Formula  Symmetry  Case  Method  Remark  Result  lab value
(100)-oriented MgS4SeZn4 surface  Imm2  7.7 Å film  r2SCAN  -  surface formation energy 0.53 J m⁻²  -
PdRuV6  Pm-3  -  BEEF-vdW  -  density of states within about 0.4 eV of the Fermi energy 1.010 states/eV per atom  -
(0001)-oriented lanthanum(III) oxide surface  R-3c  10.3 Å film  HSE06  -  theoretical E_g 2.88 eV  bulk La2O3 (P-3m1): band gap 6.0 eV
AsFrSe3  P21  -  PET-MAD-S 1.6 (machine-learned potential)  -  bulk modulus B_0 15 GPa  -
(001)-oriented wolframite-type iron(III) vanadate surface  -  7.1 Å film  HISS  not the ground state  theoretical E_g 2.89 eV  bulk FeVO4 (phase I, P-1): band gap 2.1 eV
TaO2I  Cmcm  -  SevenNet-0+D3(BJ) (machine-learned potential)  -  V/N 19.1 Å³ per atom  -
Ba3Sr  C2/m  (100) surface, 15.3 Å film  PBEsol  -  density of states within about 0.2 eV of the Fermi energy 1.676 states/eV per atom  -
(100)-oriented gadolinium aluminate perovskite surface  -  10.6 Å film  PBEsol  -  mean nearest-neighbor separation 1.950 Å; film thickness (nucleus to nucleus) 9.840 Å; closest atom–atom distance 1.822 Å  -
BrHf15Te11  Cm  -  vdW-DF3-opt2  -  density of states within about 0.4 eV of the Fermi energy 0.560 states/eV per atom  -
(11-20)-oriented strontium digermanide surface  R-3m  8.2 Å film  LDA  -  electron affinity χ 3.44 eV  -
Cu2ZrTe3  C2/m  P substituting for Te (next to 2 Cu and 2 Zr), 1 in 12  LDA  -  density of states within about 0.4 eV of the Fermi energy 0.280 states/eV per atom  -
CuPd4O8  R3m  -  r2SCAN  -  V/N 12.4 Å³ per atom  -
Se6Sn2V  C2/m  -  HSE06+D3(BJ)  doubtful: the cells may differ in a second way, such as a distortion that only some of them made, so their differences needn't come from the stated change  theoretical E_g 0.00 eV  -
SrCoRuGe2  I-4m2  neutral Ru interstitial, 25-atom cell, from the pure elements  MACE-MPA-0 (machine-learned potential)  -  formation energy 2.16 eV  -
Sb3ScSe6  Cm  neutral selenium-on-antimony antisite defect (site 3 of 3), 30-atom cell  rVV10  -  theoretical highest occupied to lowest unoccupied eigenvalue gap 0.000 eV  -
BaBiO4Sb  C2/m  -  rev-vdW-DF2  -  V/N 20.3 Å³ per atom  -
Co9Ir5  P3m1  -  PBEsol  -  density of states within about 0.4 eV of the Fermi energy 1.223 states/eV per atom; spin polarisation in the vicinity of the Fermi level -6.05 %; largest single-site spin moment (m_max) 1.711 Bohr magnetons  -
2H-tantalum diselenide  -  -  HSE06+D3(BJ)  -  density of states within about 0.4 eV of the Fermi energy 0.535 states/eV per atom  -
MgPb4S5  I4  -  PBEsol  -  ΔH_f -0.70 eV/atom  -
W2S3Te  C2/m  sheet, 1 layer  HSE06+D3(BJ)  doubtful  ionization potential 6.23 eV  -
Mo2S2SeTe  -  phosphorus substitutional on selenium in a sheet, 1 in 6  PBEsol  doubtful  electron affinity χ 4.92 eV  -
N2NbTa  P321  -  r2SCAN+SOC  -  density of states within about 0.4 eV of the Fermi energy 0.116 states/eV per atom  -
Ge3Pu  Pm-3m  -  PBEsol+SOC  not the ground state  magnetic moment 1.00 μB per atom  -
(001)-oriented Al2Au6Cu surface  Fmmm  12.4 Å film  r2SCAN  -  mean nearest-neighbor separation 2.655 Å; film thickness (nucleus to nucleus) 10.38 Å; closest atom–atom distance 2.640 Å  -